Simulation summary

Within DFT (r2SCAN), Ca4ScHf3As8 (R-3m) is found to have a mean imaginary dielectric constant ε₂ due to interband transitions at wavelengths of 800 to 2500 nm of 10. Within DFT (r2SCAN), TaCuAu4 (P4/mmm) is found to have a mean imaginary dielectric constant ε₂ due to interband transitions at wavelengths of 800 to 2500 nm of 46. Within DFT (r2SCAN), Sc3RuIn3Sn2 (P-62m) is found to have a mean imaginary dielectric constant ε₂ due to interband transitions at wavelengths of 800 to 2500 nm of 23. SrZn2Si2 (P21/m) was studied in DFT (r2SCAN), where its mean imaginary dielectric constant ε₂ due to interband transitions at wavelengths of 800 to 2500 nm equals 24.